Simulation summary

We ran transition-state theory on r²SCAN+rVV10 on the reaction S-S + NH3 → S-NH2 + H-S of one molecule with one S-S bond in amorphous GeS2 (at one 2.02 Å bond picked as typical, with the attacked S bonded to 1 S and 1 Ge, and the leaving S to 1 S and 1 Ge at an angle of 105° to the bond) (remark: not checked against measurements; a learned potential made the glass; the highest of 2 saddles; no tunnelling or back reaction) and found that its log10(A/s⁻¹) at 25 °C (ZPE term included in A) is 13.8, its log10 of the rate constant in s⁻¹ from the pre-reaction complex at 400 °C is -7.5, its log10 per-bond rate (s⁻¹, equilibrated with 1 bar of gas, 400 °C) is -11.4, its log10(A/s⁻¹) at 400 °C (ZPE term included in A) is 12.5, its log10 of the rate constant in s⁻¹ from the pre-reaction complex at 900 °C is 0.6 and its log10 per-bond rate (s⁻¹, equilibrated with 1 bar of gas, 900 °C) is -4.0. We ran transition-state theory on r²SCAN+rVV10 on the reaction Si-O + HBr → Si-Br + H-O of one molecule with one Si-O bond in amorphous La2Si2O7 (at one 1.66 Å bond picked for a low transition state, with the attacked Si bonded to 4 O, and the leaving O to 2 Si at an angle of 123° to the bond) (remark: not checked against measurements; a learned potential made the glass; other bonds change too; the highest of 2 saddles; the molecule is no longer intact at the start; rough, as the saddle's unstable mode wasn't resolved; no tunnelling or back reaction) and found that its log10(A/s⁻¹) at 25 °C (ZPE term included in A) is 12.2, its log10(A/s⁻¹) at 400 °C (ZPE term included in A) is 12.7 and its log10(A/s⁻¹) at 900 °C (ZPE term included in A) is 12.8. We ran transition-state theory on r²SCAN+rVV10 on the reaction Si-Si + H2S → Si-SH + H-Si of one molecule with one Si-Si bond in hydrogenated amorphous silicon-carbon alloy (a-SiC:H) with 42 at.% H (model composition Si40C44H60) (at one 2.21 Å bond picked for a low transition state, with the attacked Si bonded to 1 H, 2 C and 1 Si, and the leaving Si to 3 C and 1 Si at angles of 88°, 100° and 115° to the bond) (remark: not checked against measurements; the glass is a bond-switching model; other bonds change too; the attacked bond doesn't fully break; no tunnelling or back reaction) and found that its log10(A/s⁻¹) at 25 °C (ZPE term included in A) is 14.4, its log10 of the rate constant in s⁻¹ from the pre-reaction complex at 400 °C is 5.6, its log10 per-bond rate (s⁻¹, equilibrated with 1 bar of gas, 400 °C) is -3.1, its log10(A/s⁻¹) at 400 °C (ZPE term included in A) is 13.7, its log10 of the rate constant in s⁻¹ from the pre-reaction complex at 900 °C is 8.8 and its log10 per-bond rate (s⁻¹, equilibrated with 1 bar of gas, 900 °C) is 0.8. When the reaction Si-O + H2S → Si-SH + H-O of one molecule with one Si-O bond in phosphosilicate glass with one P to eight Si (modelled as Si32P4O74) (at one 1.62 Å bond picked as typical, with the attacked Si bonded to 4 O, and the leaving O to 2 Si at an angle of 141° to the bond) is calculated with transition-state theory on r²SCAN+rVV10 (remark: not checked against measurements; the glass is a bond-switching model; other bonds change too; no tunnelling or back reaction), the log10(A/s⁻¹) at 25 °C (ZPE term included in A) is 14.7, the log10 of the rate constant in s⁻¹ from the pre-reaction complex at 400 °C is -0.8, the log10 per-bond rate (s⁻¹, equilibrated with 1 bar of gas, 400 °C) is -13.1, the log10(A/s⁻¹) at 400 °C (ZPE term included in A) is 13.8, the log10 of the rate constant in s⁻¹ from the pre-reaction complex at 900 °C is 5.2 and the log10 per-bond rate (s⁻¹, equilibrated with 1 bar of gas, 900 °C) is -5.3. When the reaction Si-O + NH3 → Si-NH2 + H-O of one molecule with one Si-O bond in amorphous ZrSiO4 (at one 1.67 Å bond picked for a low transition state, with the attacked Si bonded to 4 O, and the leaving O to 1 Si and 2 Zr at angles of 98° and 105° to the bond) is calculated with transition-state theory on r²SCAN+rVV10 (remark: not checked against measurements; a learned potential made the glass; other bonds change too; includes the molecule's move from another atom, where it may react more easily; a higher saddle may lie on the way; no tunnelling or back reaction), the log10(A/s⁻¹) at 25 °C (ZPE term included in A) is 15.4, the log10(A/s⁻¹) at 400 °C (ZPE term included in A) is 14.1 and the log10(A/s⁻¹) at 900 °C (ZPE term included in A) is 13.7. When the reaction Si-Si + H2S → Si-SH + H-Si of one molecule with one Si-Si bond in hydrogenated amorphous silicon, with 10% H (modelled as H12Si108) (at one 2.39 Å bond picked for a low transition state, with the attacked Si bonded to 4 Si, and the leaving Si to 4 Si at angles of 94°, 120° and 124° to the bond) is calculated with transition-state theory on r²SCAN+rVV10 (remark: not checked against measurements; a learned potential made the glass; other bonds change too; no tunnelling or back reaction), the log10(A/s⁻¹) at 25 °C (ZPE term included in A) is 14.3, the log10 of the rate constant in s⁻¹ from the pre-reaction complex at 400 °C is 7.5, the log10(A/s⁻¹) at 400 °C (ZPE term included in A) is 13.4, the log10 of the rate constant in s⁻¹ from the pre-reaction complex at 900 °C is 9.8 and the log10(A/s⁻¹) at 900 °C (ZPE term included in A) is 13.2. We ran transition-state theory on r²SCAN+rVV10 on the reaction Si-Si + H2 → Si-H + H-Si of one molecule with one Si-Si bond in amorphous Si44O66 cell representing SiOₓ at x = 1.5 (at one 2.36 Å bond picked for a low transition state and for a low product, with the attacked Si bonded to 2 O and 2 Si, and the leaving Si to 2 O and 2 Si at angles of 100°, 101° and 108° to the bond) (remark: not checked against measurements; the glass is a bond-switching model; other bonds change too; the highest of 2 saddles; no tunnelling or back reaction) and found that its log10(A/s⁻¹) at 25 °C (ZPE term included in A) is 13.6, its log10 of the rate constant in s⁻¹ from the pre-reaction complex at 400 °C is 2.1, its log10 per-bond rate (s⁻¹, equilibrated with 1 bar of gas, 400 °C) is -6.9, its log10(A/s⁻¹) at 400 °C (ZPE term included in A) is 12.8, its log10 of the rate constant in s⁻¹ from the pre-reaction complex at 900 °C is 6.3 and its log10 per-bond rate (s⁻¹, equilibrated with 1 bar of gas, 900 °C) is -1.2. When the reaction Si-CH3 + CH3OH → Si-OCH3 + CH4 of one molecule with one Si-CH3 bond in porous carbon-doped oxide (SiCOH) with a methyl-to-silicon ratio of 2:3 (Si27C18O45H54 supercell) (at one 1.84 Å bond picked for a low transition state, with the attacked Si bonded to 3 O and 1 C, and the leaving C to 3 H and 1 Si at angles of 110°, 111° and 111° to the bond) is calculated with transition-state theory on r²SCAN+rVV10 (remark: not checked against measurements; the glass is a bond-switching model; no tunnelling or back reaction), the log10(A/s⁻¹) at 900 °C (ZPE term included in A) is 12.3. When the reaction Ge-Se + HCl → Ge-Cl + H-Se of one molecule with one Ge-Se bond in amorphous GeSe network (at one 2.55 Å bond picked for a low transition state, with the attacked Ge bonded to 2 Se, and the leaving Se to 2 Ge at an angle of 107° to the bond) is calculated with transition-state theory on r²SCAN+rVV10 (remark: not checked against measurements; a learned potential made the glass; the attacked bond doesn't fully break; no tunnelling or back reaction), the log10(A/s⁻¹) at 900 °C (ZPE term included in A) is 12.9. We ran transition-state theory on r²SCAN+rVV10 on the reaction Ga-O + NH3 → Ga-NH2 + H-O of one molecule with one Ga-O bond in amorphous InGaZnO4 network (at one 2 Å bond picked for a low transition state, with the attacked Ga bonded to 5 O, and the leaving O to 2 Ga and 2 In at angles of 93°, 100° and 121° to the bond) (remark: not checked against measurements; a learned potential made the glass; other bonds change too; includes the molecule's move from another atom, where it may react more easily; rough, as the saddle's unstable mode wasn't resolved; the attacked bond doesn't fully break; no tunnelling or back reaction) and found that its log10(A/s⁻¹) at 25 °C (ZPE term included in A) is 13.8, its log10(A/s⁻¹) at 400 °C (ZPE term included in A) is 13.3 and its log10(A/s⁻¹) at 900 °C (ZPE term included in A) is 13.2. We ran transition-state theory on r²SCAN+rVV10 on the reaction Si-O + HBr → Si-Br + H-O of one molecule with one Si-O bond in amorphous SiOCN with 11 at.% H (Si40O40N18C10H14 model) (at one 1.64 Å bond picked as typical, with the attacked Si bonded to 2 O and 2 C, and the leaving O to 2 Si at an angle of 120° to the bond) (remark: not checked against measurements; the glass is a bond-switching model; rough, as the saddle's unstable mode wasn't resolved; a higher saddle may lie on the way; no tunnelling or back reaction) and found that its log10(A/s⁻¹) at 900 °C (ZPE term included in A) is 12.0. When the reaction Si-N + CH3OH → Si-OCH3 + H-N of one molecule with one Si-N bond in amorphous Si2N2O network (at one 1.75 Å bond picked as typical, with the attacked Si bonded to 1 O and 3 N, and the leaving N to 3 Si at angles of 87° and 134° to the bond) is calculated with transition-state theory on r²SCAN+rVV10 (remark: not checked against measurements; a learned potential made the glass; other bonds change too; includes the molecule's move from another atom, where it may react more easily; the attacked bond doesn't fully break; no tunnelling or back reaction), the log10(A/s⁻¹) at 25 °C (ZPE term included in A) is 15.1, the log10 of the rate constant in s⁻¹ from the pre-reaction complex at 400 °C is -12.6, the log10(A/s⁻¹) at 400 °C (ZPE term included in A) is 13.8, the log10 of the rate constant in s⁻¹ from the pre-reaction complex at 900 °C is -1.7 and the log10(A/s⁻¹) at 900 °C (ZPE term included in A) is 13.4. We ran transition-state theory on r²SCAN+rVV10 on the reaction Si-O + HCl → Si-Cl + H-O of one molecule with one Si-O bond in densified amorphous SiO2 (at one 1.63 Å bond picked as typical, with the attacked Si bonded to 4 O, and the leaving O to 2 Si at an angle of 124° to the bond) (remark: not checked against measurements; the glass is a bond-switching model; the attacked bond doesn't fully break; no tunnelling or back reaction) and found that its log10(A/s⁻¹) at 25 °C (ZPE term included in A) is 12.8, its log10 of the rate constant in s⁻¹ from the pre-reaction complex at 400 °C is 5.9, its log10 per-bond rate (s⁻¹, equilibrated with 1 bar of gas, 400 °C) is -12.4, its log10(A/s⁻¹) at 400 °C (ZPE term included in A) is 12.7, its log10 of the rate constant in s⁻¹ from the pre-reaction complex at 900 °C is 8.7 and its log10 per-bond rate (s⁻¹, equilibrated with 1 bar of gas, 900 °C) is -5.0. We ran transition-state theory on r²SCAN+rVV10 on the reaction Si-C + HBr → Si-Br + H-C of one molecule with one Si-C bond in carbon-bridged OSG (SiCOH) with bridging CH2:O = 1:3 (model Si32C16O48H32) (at one 1.84 Å bond picked as typical, with the attacked Si bonded to 3 O and 1 C, and the leaving C to 2 H and 2 Si at angles of 110°, 110° and 110° to the bond) (remark: not checked against measurements; the glass is a bond-switching model; no tunnelling or back reaction) and found that its log10(A/s⁻¹) at 25 °C (ZPE term included in A) is 11.6, its log10 of the rate constant in s⁻¹ from the pre-reaction complex at 400 °C is -4.7, its log10 per-bond rate (s⁻¹, equilibrated with 1 bar of gas, 400 °C) is -8.1, its log10(A/s⁻¹) at 400 °C (ZPE term included in A) is 12.0, its log10 of the rate constant in s⁻¹ from the pre-reaction complex at 900 °C is 2.5 and its log10 per-bond rate (s⁻¹, equilibrated with 1 bar of gas, 900 °C) is -2.2. When the reaction Si-O + HCl → Si-Cl + H-O of one molecule with one Si-O bond in borophosphosilicate glass (Si28B6P4O75, B:P:Si = 3:2:14) (at one 1.6 Å bond picked for a low product, with the attacked Si bonded to 4 O, and the leaving O to 1 B and 1 Si at an angle of 140° to the bond) is calculated with transition-state theory on r²SCAN+rVV10 (remark: not checked against measurements; the glass is a bond-switching model; rough, as the saddle's unstable mode wasn't resolved; no tunnelling or back reaction), the log10(A/s⁻¹) at 900 °C (ZPE term included in A) is 11.7. When the reaction Si-H + HCl → Si-Cl + H2 of one molecule with one Si-H bond in hydrogenated amorphous silicon carbonitride (SiCN:H) with 21% H (modelled as Si46N32C26H28) (at one 1.5 Å bond picked as typical, with the attacked Si bonded to H at 1.50, C at 1.82, C at 1.84 and C at 1.88 Å, and the leaving H to 1 Si) is calculated with transition-state theory on r²SCAN+rVV10 (remark: not checked against measurements; the glass is a bond-switching model; other bonds change too; no tunnelling or back reaction), the log10(A/s⁻¹) at 25 °C (ZPE term included in A) is 14.0, the log10(A/s⁻¹) at 400 °C (ZPE term included in A) is 13.5 and the log10(A/s⁻¹) at 900 °C (ZPE term included in A) is 13.4. When the reaction Ca-O + NH3 → Ca-NH2 + H-O of one molecule with one Ca-O bond in amorphous CaMgSi2O6 network (at one 2.31 Å bond picked for a low transition state and for a low product, with the attacked Ca bonded to 6 O, and the leaving O to 1 Si and 2 Ca at angles of 108° and 132° to the bond) is calculated with transition-state theory on r²SCAN+rVV10 (remark: not checked against measurements; a learned potential made the glass; other bonds change too; includes the molecule's move from another atom, where it may react more easily; the attacked bond doesn't fully break; no tunnelling or back reaction), the log10(A/s⁻¹) at 25 °C (ZPE term included in A) is 14.5, the log10(A/s⁻¹) at 400 °C (ZPE term included in A) is 13.8 and the log10(A/s⁻¹) at 900 °C (ZPE term included in A) is 13.6. When the reaction Si-Si + H2 → Si-H + H-Si of one molecule with one Si-Si bond in amorphous SiOₓ with x = 1.75 (modelled as Si40O70) (at one 2.33 Å bond picked for a low transition state and as typical, with the attacked Si bonded to 3 O and 1 Si, and the leaving Si to 2 O and 2 Si at angles of 103°, 113° and 114° to the bond) is calculated with transition-state theory on r²SCAN+rVV10 (remark: not checked against measurements; the glass is a bond-switching model; other bonds change too; no tunnelling or back reaction), the log10(A/s⁻¹) at 900 °C (ZPE term included in A) is 9.3.